{"compound": "WC-type molybdenum monophosphide", "system": "(11-20) surface plane, film thickness 11.2 Å", "method": "DFT-PBE", "work function φ [eV]": 4.65}
{"compound": "Ni3Sn4", "space_group": "C2/m, no. 12", "system": "(110) surface plane, film thickness 7.6 Å", "method": "DFT-r2SCAN", "work function φ [eV]": 4.61}